Simulation summary

r2SCAN+rVV10 gives As₂Br₉K₃ in P6₃/m, no. 176 a distance to the convex hull of 0.0 meV per atom, an atomisation energy per atom of 2.73 eV per atom and a crystallographic density Dx of 3.74 g/cm3.
DFT-r2SCAN predicts that Ti2VC2 in C2/m has a maximum phonon wavenumber of 711 cm⁻¹, a phonon band centre of 409 cm⁻¹, a Debye temperature ΘD based on the mean phonon frequency ⟨ω⟩ of 785 K, a largest phonon band gap of 173 cm⁻¹, a ZPVE of 76.1 meV per atom and an isochoric specific heat capacity (298 K) of 0.525 J/(g K).
DFT-r2SCAN predicts that α-gadolinium sesquisulfide has an RMS atomic displacement (Gd, a axis, 298 K) of 0.087 Å, a square root of the b-axis mean-square displacement of Gd at 298 K of 0.075 Å, a u_rms of Gd along c at 298 K of 0.086 Å, an RMS atomic displacement (S, a axis, 298 K) of 0.087 Å, a square root of the b-axis mean-square displacement of S at 298 K of 0.085 Å and a u_rms of S along c at 298 K of 0.086 Å.
r2SCAN+rVV10 predicts that Ag₃CrSe₄ in P-43m, no. 215 (remark: without LO-TO splitting) has a top zone-centre optical mode of 283 cm⁻¹.
r2SCAN+rVV10 gives vacancy-ordered double perovskite cesium hexabromoplatinate in Fm-3m, no. 225 (calculated at 300 K) a 50% quantile of the κL-weighted phonon frequency distribution for a 100 nm grain size of 27 cm⁻¹ and a 90% quantile of the κL-weighted phonon frequency distribution for a 100 nm grain size of 48 cm⁻¹.
HSE06 + SOC gives electron transport in F₂OPd₂ in I4₁/amd, no. 141 a thermoelectric power (TEP) at 600 K with doping of 1e+18 per cubic centimetre of -771 μV/K, a thermoelectric power (TEP) at 600 K with doping of 1e+19 per cubic centimetre of -573 μV/K, a thermoelectric power (TEP) at 600 K with doping of 1e+20 per cubic centimetre of -374 μV/K and a thermoelectric power (TEP) at 600 K with doping of 1e+21 per cubic centimetre of -174 μV/K.
DFT-r2SCAN gives Na2C3O2 in C2/c an average on-site force constant of Na of 45 N/m, an average on-site force constant of C of 680 N/m and an average on-site force constant of O of 401 N/m.
DFT-r2SCAN predicts that Nb₂P₅ in Pnma, no. 62 has a mean atomic volume of 16.0 Å³/atom.